* cubic BN in F-43m, recoiling N atom, 4 B nearest neighbours, 184-atom supercell at 0 K, initial velocity ~3° from [111] and 68° from the vector to one of those neighbours, aimed to miss the B atom 4.7 Å ahead by 0.2 Å: r²SCAN molecular dynamics (remark: not checked against measurements; from the kinematics of one head-on collision with a free atom) minimum H ion energy to give the threshold recoil (for any lasting damage) 124 eV, minimum He ion energy to give the threshold recoil (for any lasting damage) 45.0 eV, minimum B ion energy to give the threshold recoil (for any lasting damage) 31.6 eV, minimum F ion energy to give the threshold recoil (for any lasting damage) 31.8 eV, minimum Ar ion energy to give the threshold recoil (for any lasting damage) 40.5 eV, minimum As ion energy to give the threshold recoil (for any lasting damage) 58.6 eV
* Al₂O₃, recoiling Al atom, corundum, CN = 6 (O), 190 atoms, 0 K, PKA direction [0.22 -0.47 0.25 1], 41° off a PKA-to-ligand vector, impact parameter b = 0.7 Å to Al 2.6 Å ahead: r²SCAN molecular dynamics (remark: this method missed its lab check in oxides; not every stronger kick left damage; from the kinematics of one head-on collision with a free atom) minimum H ion energy to give the threshold recoil (for any lasting damage) 269 eV, minimum He ion energy to give the threshold recoil (for any lasting damage) 83.1 eV, minimum B ion energy to give the threshold recoil (for any lasting damage) 45.8 eV, minimum F ion energy to give the threshold recoil (for any lasting damage) 38.6 eV, minimum Ar ion energy to give the threshold recoil (for any lasting damage) 38.9 eV, minimum As ion energy to give the threshold recoil (for any lasting damage) 48.0 eV